Simulation summary

bixbyite indium sesquioxide, fluorine at the oxygen position adjacent to the indium vacancy, on the In site with 6 O neighbours at a mean 2.19 Å, net spin 1 μB at charge -1 and 0 μB at charge -2; DD-r2SCAN (remark: one charge is never the lowest (negative U); such values missed their lab check); vertical photoionization energy for electron emission from charge state -2 2.44 eV
monoclinic hafnium dioxide (space group P2₁/c, no. 14), aluminum at the hafnium position adjacent to the oxygen vacancy, on the O site with 3 Hf neighbours at a mean 2.08 Å, net spin 1 μB at charge +2 and 0 μB at charge +1, in a metastable form at charge +1; DD-r2SCAN (remark: the host also self-traps holes; such values missed their lab check); optical ionization energy (vertical) for hole detrapping from charge +2 2.80 eV